Compound, Space group, Case, experiment, Method, Remark, Result
(110) InAl5 surface, #123, film 8.3 angstroms in thickness, -, r2SCAN+rVV10, doubtful, density of states within about 0.2 eV of the Fermi level 0.393 states/eV per atom
ScIn2GaO6, #8, "neutral antisite Ga on the In sublattice (GaIn) (site 1 of 2), 30-atom simulation cell", -, HSE06, -, calculated widest gap near the Fermi level 3.666 eV; calculated gap between filled and empty levels 3.666 eV
HfZrMoN3, #187, "neutral vacant Mo site (VMo), 48-atom simulation cell", -, MS-B86bl, -, density of states within about 0.4 eV of the Fermi level 0.474 states/eV per atom
Cu4Si2Se5S, #8, -, -, N12, doubtful: it includes the strain energy of another functional's geometry, energy of mixing from Cu2SiS3 and Cu2SiSe3 in the Cmc21 structure 11.08 meV/atom
Al4Se5S, Cm, -, -, PBEsol, doubtful: it relaxed to a cell whose proportions differ from the given one's by over 8%, hole mass (harmonic mean over directions) 0.988 m_e; energy of mixing from Al2S3 and Al2Se3 in the Imm2 structure 2.262 meV/atom
MgMnAu2, P4/mmm, "(110) surface, 4.5 Å film", -, mBEEF, -, net moment 1.15 μB per atom
PtNb2Se6, #12, "two-dimensional (2D) nanosheet, 1 ML", -, BEEF-vdW, doubtful: it includes the strain energy of another functional's geometry, energy of formation -0.62 eV per atom
monoclinic V6C5, C2/m, "neutral C vacancy (site 3 of 3), 33-atom cell", -, LDA, -, density of states within about 0.4 eV of the Fermi level 0.547 states/eV per atom
hcp Co, -, -, -, LDA, doubtful, mean Fermi velocity 3.315 10⁵ m/s
(010) Nb3Ru surface, #63, film 9.0 angstroms in thickness, -, r²SCAN, -, mean distance to the nearest neighbour 2.685 Å; distance between the film's outermost nuclei 6.848 Å; shortest distance between two atoms 2.579 Å
(010) monoclinic RuP4 surface, -, film 11.6 angstroms in thickness, "bulk RuP4 (r, CdP4 type, P21/c): band gap = 0.38 eV (powder, 300 to 500 K, thermal gap, twice the resistivity activation energy, resistivity vs temperature)", EV93, -, calculated smallest direct gap 0.483 eV
Cu2InAlSe4, I-42m, "(100) surface, 11.3 Å film", -, vdW-DF2, -, electron affinity 4.49 eV